First-principles data

[transition-state theory on PBEsol with r2SCAN+rVV10's prefactor] single adatom of Cu on Mo(110) with one quarter of its top-layer sites taken by Ag (remark: not checked against measurements; the added element's arrangement is assumed): adatom hop rate per path along the easy diffusion direction at 25 °C = 92 s⁻¹, adatom hop rate per path along the easy diffusion direction at 100 °C = 11000 s⁻¹, adatom hop rate per path along the easy diffusion direction at 250 °C = 2.6e+06 s⁻¹, adatom hop rate per path along the easy diffusion direction at 400 °C = 5.5e+07 s⁻¹
[harmonic transition-state theory on optB88-vdW//rev-vdW-DF2] the reaction Ru(EtCp)(dmpd)* → Ru(dmpd)* + (EtCp)* on Ru(0001) precovered with 0.6 dmpd per nm², 1.59 nm² cell, dmpd: 2,4-dimethylpentadienyl (remark: the same calculation in rev-vdW-DF2 missed its lab check on clean surfaces' barriers; DFT didn't follow the whole path; the saddle is mainly another motion than the bond's breaking; may be too fast, as any rise to the separated fragments isn't counted): log10(kf/s⁻¹) at 200 °C = 0.8, log10(kf/s⁻¹) at 300 °C = 2.8, log10(kf/s⁻¹) at 400 °C = 4.3
[one-shot HSE06 on r2SCAN+rVV10 orbitals and geometries] substrate-free HfO2 film with a thickness of 6 cation layers, cut parallel to the (001) plane of the polar Pca21 crystal, bulk polarization along c, 1×2 supercell, F⁻ bound to the positive termination and F in place of O on the negative one, 1 of each per 52 Å² cell (remark: not checked against measurements; the k-mesh can miss a band edge): ionization energy (IE) of the surface toward which the polarization points = 8.48 eV, ionization potential of the negatively polarized surface = 8.72 eV, electron affinity χ of the positively poled surface = 3.42 eV, electron affinity E_vac − EC on the side with negative bound polarization charge = 3.67 eV, calculated band gap (counting any surface states) = 5.0 eV
[unimolecular rate theory on PBE0-D3(BJ)] gaseous cyclo[CH2CH2CH2CH2CH2CH2CH2CH2], 10 Pa in 100 Pa of N2 (remark: the same calculation in ωB97M-V missed its lab check on main-group rates; faster routes may be missing): log10(k_max / s⁻¹) for total one-step unimolecular decomposition at 100 °C, with k_max an upper bound = -35.0, log10(k_max / s⁻¹) for total one-step unimolecular decomposition at 200 °C, with k_max an upper bound = -23.9, log10(k_max / s⁻¹) for total one-step unimolecular decomposition at 300 °C, with k_max an upper bound = -16.6, log10(k_max / s⁻¹) for total one-step unimolecular decomposition at 400 °C, with k_max an upper bound = -11.5, temperature for an upper-limit total one-step unimolecular decomposition rate of 0.01 s⁻¹ = 720 °C
[r2SCAN meta-GGA] Si3Ge (P-4m2) with Ga on 2.08% of the Si sites (7.5×10²⁰ cm⁻³), ordered alloy, periodic array of neutral dopants, site beside 2 Si and 2 Ge, at the undoped r2SCAN lattice, site symmetry mm2, no spin-orbit coupling (remark: not checked against measurements; another form is close in energy, and other methods may prefer it): hole Fermi energy (Ev − EF) with the acceptors replaced by host atoms and their holes compensated by jellium = 0.284 eV
[CCSD(T)//ωB97X-D3(BJ)] gaseous OsI2, name: osmium diiodide (remark: not checked against measurements): VIE = 8.60 eV, AIE = 8.56 eV, adiabatic electron affinity = 2.88 eV
[PBEsol at r2SCAN's lattice] alpha-quartz silicon(IV) oxide, V_{O}-F_{O} complex, q = 0, point group C1: F-Si bond distance at the defect site = 1.595 Å
[ωB97M-V/SMD//B3LYP-D4 with 12 explicit outer waters] aqueous [Si(C3H4O3)(OH)3]⁻ ion, trigonal bipyramidal, singlet, ligand bound by 1 alcohol O and 1 carboxyl O; ligand, in any protonation state: L-lactate: net IAO charge on the outer-sphere waters = -0.27 e
[HSE06 (partly with r2SCAN force constants) + T-matrix and Boltzmann transport] cubic magnesium monoxide (MgO) (Fm-3m), Co_{Mg}, charge state +1, free-carrier scattering neglected, defect concentration 1 × 10²⁰ cm⁻³, T = 300 K, RTA (remark: the same calculation in r2SCAN missed its lab check on dopants that give free carriers; the defect's scattering is probably a little low): frequency up to which the spectral thermal conductivity integrates to 50% of κ_lat = 5.9 THz, cutoff phonon mean free path for 50% accumulation of κ_lat = 36 nm
[B2GP-PLYP-D3(BJ)//ωB97X-D3(BJ)] the gas-phase dissociative electron attachment e⁻ + W(CO)3(N2) → W(CO)3⁻ + N2 (remark: not checked against measurements): thermodynamic threshold energy at 0 K = -0.73 eV
[r2SCAN + a Boltzmann size-effect model] breithauptite (nickel monoantimonide) (P63/mmc), (0001) single crystal, transport along [11-20], fully diffuse surface scattering (p = 0) (remark: not checked against measurements; its bulk resistivity comes from a calculation that missed its lab check): film resistivity ρ at t = 5 nm, T = 295 K = 22.2 μΩ cm, film resistivity ρ at t = 10 nm, T = 295 K = 15.0 μΩ cm, film resistivity ρ at t = 20 nm, T = 295 K = 11.2 μΩ cm
[optB88-vdW//rev-vdW-DF2] AlH2(MeCp) adsorbed on Al/Sc-terminated Al3Sc(111) (remark: the same calculation in rev-vdW-DF2 missed its lab check on binding energies; some starts fell apart, so it may be short-lived): harmonic Gibbs free energy of adsorption at 10 Pa and 200 °C = -0.42 eV, harmonic Gibbs free energy of adsorption at 10 Pa and 300 °C = -0.13 eV, harmonic Gibbs free energy of adsorption at 10 Pa and 400 °C = 0.14 eV
[ωB97M-V//PBE0-D3(BJ)] gas-phase reaction [InMe2(OMe)]2 → 2 InMe2(OMe) (remark: not checked against measurements): enthalpy of dissociation at 298 K = 208.1 kJ/mol, ΔG (298 K, 1 bar) = 148 kJ/mol, ΔG (500 K, 1 bar) = 107 kJ/mol, ΔG (700 K, 1 bar) = 66 kJ/mol
[r2SCAN ΔSCF] monoclinic HfO2(010) between Pt(111) electrodes, O atom (bonded to 4 Hf at 2.07 to 2.33 Å; 4.1 Å into the monoclinic HfO2(010) from the electrode's outer plane) in a stack (remark: atoms' shifts narrowly missed their lab check; one small model of the interface; the oxide's binding energies are probably too high): binding energy of the oxygen 1s core level from the Fermi energy, calibrated using one experimental line = 530.50 eV
[HISS] near-interfacial V_O in an amorphous ZrO2/Al2O3 bilayer, both layers amorphous, 1.1 Å from interface 2 in a-Al2O3, coordinated by 2 Al and 1 Zr (remark: one site in one model; a metastable level in HSE06; a lower structure may be missing; the same calculation in HSE06 missed its lab check): (+2/+1) charge transition level above the VBM of amorphous ZrO2 = 4.83 eV
[LDA on r2SCAN geometries] cubic germanium (Ge) (Fd-3m), (111) ISF, at an electron carrier density ne of 2×10^20 cm^-3 (remark: not checked against measurements): planar fault energy = 71.4 mJ/m²